Simulation summary

1. diamond cubic silicon (Fd3̄m), platinum on a lattice site neighboring carbon on a lattice site, charge -1, spin 1/2, about Cs symmetry, nucleus: Si with 1 Pt at 2.34 Å and 3 Si at 2.36 to 2.41 Å, 2.34 Å from the atom with the most spin, mean of 2 alike: HSE (remark: rough, as it's sensitive to the k-mesh; the isotropic part lacks core polarization) eigenvalue of A(²⁹Si) closest to zero -22.1 MHz, intermediate-magnitude principal value of the ²⁹Si hyperfine tensor -23.8 MHz, largest-magnitude principal value of the ²⁹Si hyperfine tensor -34.8 MHz
2. 4H-silicon carbide, cobalt interstitial, 4H polytype, charge +1, spin 1, about C3v symmetry, nucleus: Si with 4 C at 1.88 to 1.90 Å, 3.78 Å from the atom with the most spin, mean of 3 alike: HSE (remark: the isotropic part lacks core polarization) eigenvalue of A(²⁹Si) closest to zero -5.68 MHz, intermediate-magnitude principal value of the ²⁹Si hyperfine tensor -5.99 MHz, largest-magnitude principal value of the ²⁹Si hyperfine tensor -7.89 MHz